Simulation summary

1. B20 PtAl, (001)-oriented surface, 9.7 Å film: vdW-DF2 workfunction 4.49 eV
2. MgV3O4F4 [Pm]: PBEsol largest single-site spin moment (m_max) 1.707 μB
3. La2YLuO6 [P2_1/c], neutral vacancy on the yttrium sublattice, 40-atom cell: PBEsol net spin magnetisation per cell 3 μB, largest single-site spin moment (m_max) 0.297 μB
4. Sr4RhAg2 [C2/m], (110)-oriented surface, 4.4 Å film: HSE06 computed band-gap energy 0.00 eV
5. MgZr2In [P4/mmm], Pb substituting for Mg, 1 in 8: LDA mean density of states in a window of roughly ±0.4 eV centred on E_F 0.837 states/eV per atom
6. Mg2LaPt2 [P2/m], indium-on-magnesium substitution, 1 in 12: PET-OMAD-S (machine-learned potential) substitution energy E_sub 0.11 eV
7. Ti2Sn [P6_3/mmc], lithium-on-tin substitution, 1 in 12: r2SCAN mean density of states in a window of roughly ±0.4 eV centred on E_F 0.864 states/eV per atom
8. In5NP2As2 [Cm], (010)-oriented surface, 4.1 Å film: HSE06 computed band-gap energy 2.40 eV
9. C40 tantalum disilicide [P6_422], (11-20)-oriented surface, 7.9 Å film: LDA (remark: doubtful: it includes the strain energy of another functional's geometry) E_surf 2.68 J/m2
10. ordered GaTe0.25S0.75 [Cm]: HSE06+D3 volume 25.0 Å³ per atom
11. CdSb2 [I4_122], lead-on-antimony substitution, 1 in 16: r2SCAN cell length a 8.741 Å, lattice parameter c 5.058 Å, mean dopant–neighbour distance over the 4 closest atoms 3.026 Å, volume change per atom 0.234 %
12. La8Ge5As [I-4], neutral vacancy on the lanthanum sublattice (site 1 of 2), 28-atom cell, from the pure elements: HSE06 (remark: doubtful: it includes the strain energy of another functional's geometry) formation enthalpy 2.95 eV